Q: What does GGA-PBEsol give for the (001) face of β-CsCl (3.5 Å thin film)?
A: The electron affinity is 1.17 eV.

Q: What does GGA-PBE give for the (001) surface of HfSe2 (P21/c) (6.5 Å film)?
A: The electron affinity is 4.85 eV.

Task: estimate the r²SCAN result for a (100) surface slab of SiO$_{2}$ (~8 Å thick, outermost O replaced by S).
Answer: electron affinity 3.58 eV

Task: estimate the LDA result for a two-dimensional (2D) nanosheet of 2H-SnS$_{2}$ (P$\bar{3}$m1) (layer number N = 1).
Answer: electron affinity 5.55 eV
As measured, SnS2 (P-3m1) has an electron affinity of 4.16 eV (single crystal, 300 K, slight surface contamination, possible band bending, XPS and IPES).